With r2SCAN meta-GGA, we obtain for SrCa$_3$Zr$_4$N$_8$ [C2/m, monoclinic] (remark: doubtful: the cell and its end members may not have kept one structure) an energy of mixing from CaZrN2 and SrZrN2 in the Imma structure of 31.64 meV/atom.
With DFT (PBEsol), we obtain for Sr$_3$CaZr$_4$N$_8$ [C2/m, monoclinic] (remark: doubtful: the cell and its end members may not have kept one structure) an energy of mixing from CaZrN2 and SrZrN2 in the Imma structure of 32.98 meV/atom.